Simulation summary

At the LC-ωPBE-D3(BJ)/SMD//B3LYP-D4 level, the cleavage of the Si-N bond in SiF3-NHSiH3 (a Si3N4 model cluster) by aqueous F⁻ (2 further explicit waters, etchant at 1 mol/L, associative path) (remark: this method missed its lab check; ωB97M-V's Si-N barriers are far below those from measured etch rates) shows a Gibbs free energy barrier at 25 °C (largest rise from the reactants or any preceding minimum) of 44.7 kJ mol⁻¹ and a log10(k_Eyring/s⁻¹) per bond at 25 °C with 1 mol/L etchant of 5.0.
At the LC-ωPBE-D3(BJ)/SMD//B3LYP-D4 level, Si–O bond cleavage in Si(OSiH3)F2-OSiH3 (a cluster model of SiO2) by F⁻ in aqueous solution (2 further explicit waters, etchant at 1 mol/L, an alternative to the lowest path found, associative path) (remark: this method missed its lab check; rough, as a constrained structure stands in for a saddle) shows a Gibbs free energy barrier at 25 °C (largest rise from the reactants or any preceding minimum) of 59.5 kJ mol⁻¹.
At the ωB97M-V/SMD//B3LYP-D4 level, the aqueous cleavage of the Si-As bond of SiF3-AsH2 (a cluster model of arsenic-doped silicon) by F⁻ (3 further explicit waters, etchant at 1 mol/L, associative path) (remark: this method missed its lab check) shows a Gibbs free energy barrier at 25 °C (largest rise from the reactants or any preceding minimum) of 47.8 kJ mol⁻¹ and a log10(k_Eyring/s⁻¹) per bond at 25 °C with 1 mol/L etchant of 4.4.
According to ωB97M-V/C-PCM//B3LYP-D4, the wet-etch scission of the Si-N bond in the silicon oxynitride cluster Si(OSiH3)3-NHSiH3 by HF plus H3PO4 (3 further explicit waters, etchant at 1 mol/L, its parts already together, associative path) (remark: this method missed its lab check; ωB97M-V's Si-N barriers are far below those from measured etch rates) has a Gibbs free energy barrier at 25 °C (largest rise from the reactants or any preceding minimum) of 71.1 kJ mol⁻¹ and a log10 of the Eyring rate constant per bond (s⁻¹) at 25 °C and 1 M preassociated etchant of 0.3.
According to DLPNO-CCSD(T)/CBS//B3LYP-D4 plus ωB97M-V/SMD solvation, the aqueous cleavage of the Si-H bond of SiH2(NH2)-H (a cluster model of hydrogen-rich nitride or polysilazane) by HF (3 further explicit waters, etchant at 1 mol/L, associative path) (remark: this method missed its lab check; probably overstates the barrier, as another protonated group would leave first) has a Gibbs free energy barrier at 25 °C (largest rise from the reactants or any preceding minimum) of 113.5 kJ mol⁻¹ and a log10(k_Eyring/s⁻¹) per bond at 25 °C with 1 mol/L etchant of -7.1.
According to LC-ωPBE-D3(BJ)/SMD//B3LYP-D4, the aqueous cleavage of the Si-N bond of SiF3-NHSi(OH)3 (a cluster model of silicon nitride) by H3PO4 (3 further explicit waters, etchant at 1 mol/L, an alternative to the lowest path found, associative path) (remark: this method missed its lab check; rough, as a constrained structure stands in for a saddle; the vibrations don't confirm a saddle; ωB97M-V's Si-N barriers are far below those from measured etch rates) has a Gibbs free energy barrier at 25 °C (largest rise from the reactants or any preceding minimum) of 52.9 kJ mol⁻¹.
At the r2SCAN-D4/SMD//B3LYP-D4 level, the breaking of the germanium–silicon bond of GeH3-SiH3, a cluster mimicking SiGe, by the F⁻ anion with the NH4⁺ cation in water (3 further explicit waters, etchant at 1 mol/L, its parts already together, direct path with no adduct) (remark: this method missed its lab check; rough, as its top isn't a saddle; ωB97M-V's barriers for Ge and SiGe are far above those from measured etch rates) shows a Gibbs free energy barrier at 25 °C (largest rise from the reactants or any preceding minimum) of 170.0 kJ mol⁻¹ and a log10 of the Eyring rate constant per bond (s⁻¹) at 25 °C and 1 M preassociated etchant of -17.0.
According to DLPNO-CCSD(T)/CBS//B3LYP-D4 plus ωB97M-V/SMD solvation, the aqueous cleavage of the Si-C bond of Si(OH)3-CH3 (a cluster model of a low-k organosilicate) by water (1 further explicit water, in pure water, direct path with no adduct) (remark: this method missed its lab check) has a Gibbs free energy barrier at 25 °C (largest rise from the reactants or any preceding minimum) of 215.6 kJ mol⁻¹ and a lg(k/s⁻¹) per bond from Eyring theory in pure H2O at 25 °C of -25.0.